PBEsol run on CsSrTlI6 (P312, #149) finished: electron band mass = 0.66 m₀
rev-vdW-DF2 run on LaH2Br (R-3m, #166) finished: electron band mass = 2.90 m₀
r2SCAN run on InAl4P5 (Imm2, #44) (remark: doubtful) finished: electron band mass = 0.34 m₀
HLE17 run on Lu2C3N6 (C2/m, #12) finished: electron band mass = 0.87 m₀
r2SCAN+D3(BJ) run on Ag4OSe (P4mm, #99) (remark: doubtful: it relaxed to a cell whose proportions differ from the given one's by over 8%) finished: electron band mass = 0.19 m₀
r2SCAN+D3(BJ)-ATM run on SrSnP2O8 (C2/m, #12) finished: electron band mass = 0.63 m₀
PBEsol run on Li2InGaS4 (I-4, #82) finished: electron band mass = 0.31 m₀
r2SCAN+SOC run on Mg3PBrI2 (Pm, #6) finished: electron band mass = 0.28 m₀
PBEsol run on Y2S2Se (Immm, #71) finished: electron band mass = 0.42 m₀
PBEsol run on Mg2GeSiSb4 (I-4, #82) finished: electron band mass = 0.36 m₀
TASK run on KRbLi2I4 (Amm2, #38) (remark: doubtful) finished: electron band mass = 0.39 m₀
PBEsol+D3(BJ) run on CsLiTe (P4/nmm, #129) finished: electron band mass = 0.57 m₀
r2SCAN run on K3NaSe2 (P-4m2, #115) finished: electron band mass = 0.32 m₀
LDA run on TiAs2O6H2 (P-3) finished: electron band mass = 1.41 m₀
r2SCAN run on TlPSSe2 (Immm, #71) (remark: doubtful) finished: electron band mass = 1.18 m₀
r2SCAN run on Sr2GaO3H (I4mm, #107) finished: electron band mass = 0.45 m₀
r2SCAN run on La2YLuO6 (P2_1/c, #14) finished: electron band mass = 2.23 m₀
r2SCAN run on CsSrInBr6 (P312, #149) finished: electron band mass = 0.81 m₀
HSE06 run on Na2WO2F4 (C2/m, #12) (remark: doubtful) finished: electron band mass = 7.15 m₀
PBEsol run on RbScF2BrCl (I4/mmm) (remark: doubtful) finished: electron band mass = 1.64 m₀
EV93 run on K2NaAu3C6 (C2/m) finished: electron band mass = 0.41 m₀
PBEsol run on Mg3ZnSe4 (Cm, #8) finished: electron band mass = 0.16 m₀
vdW-DF-C09 run on LaSeCl (F-43m, #216) finished: electron band mass = 0.94 m₀
LDA run on Rb2CaMgF6 (Fm-3m, #225) finished: electron band mass = 0.47 m₀